First-principles data

We ran HSE on half-Heusler PtTiGe (F-43m) and found that its theoretical energy band gap is 1.65 eV. When zinc-blende BePo (F-43m) is calculated with HSE, the theoretical energy band gap is 2.21 eV. When CoCu2O4 (C2/m) is calculated with HSE, the theoretical energy band gap is 0.00 eV. We ran HSE on SrGeN (P4/nmm) and found that its theoretical energy band gap is 0.00 eV.